Computed values

[LDA] Cd3BeSe4 [P-43m, #215]: computed E_gap = 1.11 eV